Simulation summary

Q: What does r²SCAN+rVV10 give for inverse perovskite La$_{3}$SnN?
A: The volume is 26.4 Å³ per atom.

Q: What does r2SCAN give for Ce$_{3}$Zr$_{9}$C$_{8}$N$_{4}$ in No. 25 (remark: the magnetic order is undecided)?
A: The largest atomic moment is 0.35 μB, the magnetisation is 0.00 T, the size of the spin polarisation at Fermi level is 0.00 % and the lead of parallel spins over the best other order is 0.0 meV per magnetic atom.